DFT results

TASK gives H_i point defect near the interface of a-Al₂O₃ on a-SiO₂ (1.5 Å into the amorphous Al2O3 from interface 1, bonded to 1 O at charge +1, bonded to 2 Al at charge -1) (remark: one site in one model; shallow levels aren't counted; its depth differs with its charge) a stable charge state at the VBM of amorphous Al₂O₃ of 1 e and a q at E_F = E_CBM of amorphous Al₂O₃ of -1 e.